Computed values

Ga4 S2 Se1 Te1, 2D form by DFT-r2SCAN (remark: doubtful) -> electron affinity 3.6 eV
scheelite-type PWO(001) surface, d_slab = 8.9 Å by MS2 -> electron affinity 4.0 eV